{"compound": "cubic silicon carbide (SiC)", "space_group": "F-43m, No. 216", "system": "vanadium on a silicon site at an antiphase domain boundary lying on (110), after sliding sideways from the ideal structure, charge +1", "method": "DFT (r2SCAN)", "remark": "not checked against measurements", "E_seg at the site nearest the fault plane, negative for binding [eV]": -0.119, "minimum segregation energy among sites near the fault, negative if attractive [eV]": -0.412}
{"compound": "hexagonal titanium (Ti)", "space_group": "P63/mmc, No. 194", "system": "substitutional Se solute on the Ti site at the (0001) deformation fault (I2)", "method": "PBEsol on r2SCAN geometries", "remark": "not checked against measurements; the reference site may not be converged", "E_seg at the site nearest the fault plane, negative for binding [eV]": -0.454}